HSE06 hybrid DFT predicts that Ba2CrN3 [Cmce, #64] has a theoretical energy gap of 1.1 eV. r2SCAN+U+rVV10 gives HI4V [C2/c, #15] a volume of 37 Å^3/atom. r2SCAN meta-GGA predicts that Ca3O8Ta2 [Cmce, #64] has a formation energy of -3.2 eV/atom. r2SCAN meta-GGA gives Ru5Ti6W [Immm, #71] a ħω_p (intraband, unscreened) of 4.98 eV, a lowest of the three principal unscreened plasma energies of 4.87 eV, a ħω of the lowest plasmon of 11.20 eV, an αs (opaque sample) of 41 %, a luminous transmittance T_lum for a 10 nm thin film of 10 % and a bandwidth of hyperbolic dispersion of 0.00 eV. HSE06 hybrid DFT gives Tl3DyAs2O6 [P-3m1] (remark: 4f levels left out) a theoretical energy gap of 3.5 eV. r2SCAN meta-GGA predicts that Cm2AuP2O [C2/m, #12] has an average Bader charge of Cm of 1.81 e, a mean atoms-in-molecules (AIM) charge on Au of -0.52 e, a mean atoms-in-molecules (AIM) charge on P of -0.89 e and a mean atoms-in-molecules (AIM) charge on O of -1.33 e. r2SCAN meta-GGA gives HfN8Ti7 [Fm-3m, #225] a 11 component of the elastic stiffness tensor in Voigt notation of 604 GPa, a 12 component of the elastic stiffness tensor in Voigt notation of 135 GPa and a 44 component of the elastic stiffness tensor in Voigt notation of 169 GPa. r2SCAN meta-GGA gives Mg2Zn3 [Cmce, #64] a shear modulus of 39.0 GPa, a Young modulus of 97.1 GPa, a Poisson's ratio of 0.25, a mass per unit volume of 4.64 g/cm3, a bulk modulus B of 63.4 GPa and a universal anisotropy factor AU of 0.49. r2SCAN meta-GGA gives Fe2Ge3RhSc3 [Amm2, #38] a ρλ along the worst axis of 293 ×10⁻¹⁶ Ω m². r2SCAN+rVV10 predicts that C10H8ClN [Pca21] has a closest C–H contact distance of 1.08 Å, a closest C–N contact distance of 1.32 Å, a nearest-neighbour C–C distance of 1.37 Å and a closest C–Cl contact distance of 1.73 Å. r2SCAN meta-GGA predicts that GaPt5Zr [P4/mmm, #123] has a real part ε1 of the complex permittivity for 633 nm light of 26 and an imaginary relative permittivity (2nk) at 633 nm of 37. r2SCAN meta-GGA predicts that Ag2Pd5Pt2 [P-1, #2] has a volume dependence of the magnetic moment, ∂ln m/∂ln V of 2.93 and a bulk modulus B of 179 GPa. r2SCAN+rVV10 gives P2PdSn4 [P2/m, #10] an ε2 at 0.5 eV excluding the intraband (Drude) term of 11, an ε2 at 0.75 eV excluding the intraband (Drude) term of 12, an ε2 at 1 eV excluding the intraband (Drude) term of 13, an ε2 at 1.25 eV excluding the intraband (Drude) term of 13, an ε2 at 1.5 eV excluding the intraband (Drude) term of 14 and an ε2 at 2 eV excluding the intraband (Drude) term of 19. r2SCAN meta-GGA predicts that Sr2LaAu3 [Cmmm] has a L* of 81, a CIELAB a* (+ red, − green) of -7, a CIELAB b* of 46 and a CIE 1976 a,b chroma of 47. r2SCAN+rVV10 gives CeCl8KNa2 [P2/m, #10] a volume of 29 Å^3/atom. r2SCAN+rVV10 shifted to the HSE06 gap predicts that Bi4SeS5 [C2/m] has a long-wavelength refractive index of 3.90, an optical permittivity ε_opt of 15.2, a n at 589 nm of 4.41, a birefringence Δn at long wavelengths of 0.500, a birefringence at a wavelength of 589 nm of 0.381 and a lowest photon energy with direct absorption coefficient α_dir ≥ 1 μm⁻¹ of 1.21 eV.